First-principles data

Q: What does PBEsol give for SnGe2S6 (Fdd2, #43)?
A: The polycrystalline shear wave velocity is 1.394 km s⁻¹ and the Debye temperature from elastic wave velocities is 150.0 K.

Task: estimate the PBEsol result for beryllium mercury cadmium sulfide (BeHgCdS3) (Imm2, #44).
Answer: polycrystalline shear wave velocity 2.070 km s⁻¹ and Debye temperature from elastic wave velocities 251.7 K

Q: What does PBEsol give for PbLaO2F (P2_1/m, #11)?
A: The polycrystalline shear wave velocity is 1.747 km s⁻¹ and the Debye temperature from elastic wave velocities is 215.7 K.

Q: What does PET-OMat-S (machine-learned potential) give for lanthanum aluminum indium telluride (LaAl2In3Te6) (Cm, #8)?
A: The polycrystalline shear wave velocity is 1.472 km s⁻¹ and the Debye temperature from elastic wave velocities is 154.1 K.